Task: estimate the HSE06-D3(BJ)//r2SCAN+rVV10 result for the reaction O-H* + Ru(tmm)(CO)3 → O-Ru(CO)3(tmm·H)* (Ru(tmm)(CO)3 = tricarbonyl(trimethylenemethane)ruthenium) at a full inhibitor layer of butylphosphonic acid (bound by BuPO3H2 → PC4H10O3* + H*; 2.8 per nm²) on wurtzite CoO(0001) with 5.7 bridging OH per nm² (a model of cobalt's native oxide) (1.40 nm² cell) (remark: not checked against measurements; a higher saddle may lie on the way; a surface atom is drawn up, over an unknown barrier; an unconfirmed saddle; other bonds change too; the true top may be higher).
Answer: ΔETS (vs. separated reactants) 0.51 eV, ΔE‡ (from the adsorbed state) 1.14 eV and ETS(inhibited) − ETS(uninhibited), each at its best site 0.14 eV

Q: What does r2SCAN+rVV10 give for the reaction N-H* + Ru(EtCp)2 → N-Ru(EtCp)* + EtCpH (Ru(EtCp)2 = bis(ethylcyclopentadienyl)ruthenium) at a full inhibitor layer of pinacolborane (bound by HBpin + H* → BC6H12O2* + H2; 1.7 per nm²), less one molecule per cell, on amorphous Si₃N₄ film surface with NH₂ and NH site densities of 4.3 and 4.3 nm⁻², respectively (1.16 nm² cell) (remark: not checked against measurements; its edge-sharing tetrahedra may be unusually reactive; one patch of a glass that a learned potential made; the slab has a lower form)?
A: The ΔETS (vs. separated reactants) is 1.31 eV, the ΔE‡ (from the adsorbed state) is 2.44 eV, the ETS(inhibited) − ETS(uninhibited), each at its best site is -0.30 eV, the ΔE_rxn (separated reactants → adsorbed products) is 0.97 eV and the ΔE, separated reactants → separated products is 2.08 eV.

Task: estimate the rev-vdW-DF2//r2SCAN+rVV10 result for the reaction Mo(CO)6 → Mo(CO)5* + CO* at a full inhibitor layer of butylphosphonic acid (bound by BuPO3H2 → PC4H10O3* + ½ H2; 5.6 per nm²), less one molecule per cell, on TiN(100) (clean surface) (1.78 nm² cell) (remark: not checked against measurements; a surface atom is drawn up, over an unknown barrier; from a constrained structure, not a true saddle).
Answer: ΔETS (vs. separated reactants) 5.84 eV and ETS(inhibited) − ETS(uninhibited), each at its best site 6.41 eV

Task: estimate the HSE06-D3(BJ)//r2SCAN+rVV10 result for the reaction Ru(tmm)(CO)3 → Ru(tmm)(CO)2* + CO (Ru(tmm)(CO)3 = tricarbonyl(trimethylenemethane)ruthenium) at a full inhibitor layer of butanethiol (bound by BuSH + OH* → C4H9S* + H2O; 4.1 per nm²) on amorphous MoO3 with 4.1 OH per nm² (a model of molybdenum's native oxide) (1.46 nm² cell) (remark: not checked against measurements; an unconfirmed saddle; one patch of a glass that a learned potential made).
Answer: ΔETS (vs. separated reactants) 2.24 eV, ΔE‡ (from the adsorbed state) 2.99 eV and ETS(inhibited) − ETS(uninhibited), each at its best site 1.21 eV

Task: estimate the r2SCAN+rVV10 result for the reaction O-[C4H12NSi]* + MoO2Cl2 → O-MoO2Cl* + [C4H12NSi]Cl at a full inhibitor layer of bis(dimethylamino)dimethylsilane (bound by SiMe2(NMe2)2 + H* → SiC4H12N* + C2H7N; 1.7 per nm²), less one molecule per cell, on amorphous HfO₂ with 6.7 OH per 100 Å² of surface (1.19 nm² cell) (remark: not checked against measurements; one patch of a glass that a learned potential made).
Answer: ΔETS (vs. separated reactants) 0.32 eV, ΔE‡ (from the adsorbed state) 1.86 eV, ΔE_rxn (separated reactants → adsorbed products) -0.75 eV and ΔE, separated reactants → separated products 0.17 eV

Q: What does optB88-vdW//r2SCAN+rVV10 give for the reaction Mo(MeCp)(CO)2(NO) → O* + C8H7MoNO2* (Mo(MeCp)(CO)2(NO) = dicarbonyl(methylcyclopentadienyl)(nitrosyl)molybdenum) at a full inhibitor layer of butanethiol (bound by BuSH → C4H9S* + ½ H2; 6.1 per nm²) on bare W(110) (1.48 nm² cell) (remark: not checked against measurements; a structure isn't fully relaxed; from a constrained structure, not a true saddle; the inhibitors move aside, over an unknown barrier)?
A: The ΔETS (vs. separated reactants) is 4.51 eV and the ΔE‡ (from the adsorbed state) is 5.09 eV.

Task: estimate the rev-vdW-DF2//r2SCAN+rVV10 result for the reaction SiH2(NEt2)2 → C8H21N2Si* + H* (by C-H scission; SiH2(NEt2)2 = bis(diethylamino)silane) at a full inhibitor layer of aniline (bound by aniline → C6H6N* + ½ H2; 5.4 per nm²) on bare Cu(111) surface (1.48 nm² cell) (remark: not checked against measurements; a surface atom is drawn up, over an unknown barrier; from a constrained structure, not a true saddle).
Answer: ΔETS (vs. separated reactants) 2.21 eV, ΔE‡ (from the adsorbed state) 2.71 eV and ETS(inhibited) − ETS(uninhibited), each at its best site 2.42 eV

Q: What does r2SCAN+rVV10 give for the reaction [C4H10O3Si]H* + RuO4 → [C4H10O3Si]ORuO2(OH)* at a full inhibitor layer of butyltrihydroxysilane (bound by Si(nBu)(OH)3 → SiC4H11O3* + ½ H2; 5.1 per nm²) on bare Ru(0001) surface (1.57 nm² cell) (remark: not checked against measurements)?
A: The ΔETS (vs. separated reactants) is 0.53 eV and the ΔE_rxn (separated reactants → adsorbed products) is -1.74 eV.